Calculated properties

BeZnSe2 (Cm) (-0.8% uniaxial strain along [010]) was studied in HSE06, where its maximum first-shell Be–neighbour separation r_max equals 2.272 Å and its average transverse strain equals 0.192 %. BeHg3SeTe3 (Amm2, orthorhombic) (at 2 GPa) was studied in r²SCAN, where its maximum first-shell Be–neighbour separation r_max equals 2.529 Å and its volumetric strain equals -3.882 %. BeP2 (P21/c, monoclinic) (at 5 GPa) was studied in HSE06, where its maximum first-shell Be–neighbour separation r_max equals 2.178 Å and its volumetric strain equals -5.003 %. Within PBEsol, Li2BeSiTe4 (P1, triclinic) (+1.5% biaxial strain in the (001) plane) is found to have a maximum first-shell Be–neighbour separation r_max of 2.452 Å and a relative change in the (001) interplanar spacing of -1.328 %.